Simulation summary

HSEsol run on triclinic SnSi6C2Ge5 (space group P1, No. 1), As_Ge (site 1 of 5), 1/10 substitution finished: near-Fermi-level density of states (DOS, window half-width ≈ 0.4 eV) = 0.107 states/eV per atom
optB88-vdW run on tetragonal Mo8Ru (space group I4/mmm, No. 139), Ru_Mo⁰ (next to 8 Mo), 27 atoms per supercell finished: near-Fermi-level density of states (DOS, window half-width ≈ 0.4 eV) = 0.945 states/eV per atom
DFT-PBEsol run on Sr2YRh4Sb3 (space group P-4m2), neutral Sr vacancy, 30-atom cell (remark: doubtful: the average over energy may be far from the value at the Fermi level itself, and can even change the other way) finished: near-Fermi-level density of states (DOS, window half-width ≈ 0.4 eV) = 0.648 states/eV per atom
hybrid DFT (HSE06) run on WSTe (space group F-43m), Cl substituting for S, 1 in 16 (remark: doubtful: the cells may differ in a second way, such as a distortion that only some of them made, so their differences needn't come from the stated change) finished: near-Fermi-level density of states (DOS, window half-width ≈ 0.4 eV) = 0.437 states/eV per atom
DFT (r2SCAN) run on ε-FeSi-type NiSi, Mg_Ni, 1/16 substitution finished: near-Fermi-level density of states (DOS, window half-width ≈ 0.4 eV) = 0.374 states/eV per atom
hybrid DFT (HSE06) run on BaSrHfNbO6 (space group F-43m), N substituting for O, 1 in 24 finished: near-Fermi-level density of states (DOS, window half-width ≈ 0.4 eV) = 0.180 states/eV per atom
HISS run on orthorhombic Hf2CuSi4 (space group Cmcm, No. 63) finished: near-Fermi-level density of states (DOS, window half-width ≈ 0.4 eV) = 0.193 states/eV per atom
AM05 run on WC-type HfS (space group P-6m2), O substituting for S, 1 in 18 finished: near-Fermi-level density of states (DOS, window half-width ≈ 0.4 eV) = 0.120 states/eV per atom
r2SCAN+SOC run on LaRhAl5 (space group P4/mmm) finished: near-Fermi-level density of states (DOS, window half-width ≈ 0.4 eV) = 0.270 states/eV per atom
SCAN+rVV10 run on monoclinic NiCu3 (space group C2/m, No. 12), He_i⁰, 32 atoms per supercell finished: near-Fermi-level density of states (DOS, window half-width ≈ 0.4 eV) = 0.444 states/eV per atom
DFT-PBEsol run on TiCrCo2 (space group P4/mmm), neutral Ti-on-Co antisite, 32-atom cell (remark: doubtful) finished: near-Fermi-level density of states (DOS, window half-width ≈ 0.4 eV) = 0.841 states/eV per atom, DOS spin polarization near EF = 37.27 %, net μ_spin per cell = 27.35 Bohr magnetons, highest spin moment of any atom = 2.086 Bohr magnetons
DFT-PBEsol run on orthorhombic Ba5Ag2Sn (space group Fmmm, No. 69), Vac_Ag⁰ (site 1 of 2), 32 atoms per supercell finished: near-Fermi-level density of states (DOS, window half-width ≈ 0.4 eV) = 0.998 states/eV per atom